Computed values

We ran GGA-PBEsol on a (11-20)-oriented surface of ScHf2NbCo8 in R3m, No. 160 (no spin) and found that its work function is 4.32 eV.
We ran the Wannier-Mott model (on r2SCAN's masses and permittivity) on FeSi-type ruthenium monosilicide in P213, No. 198 (remark: by the Wannier-Mott model) and found that its calculated binding energy of the exciton that the optical gap counts is 0.01 eV.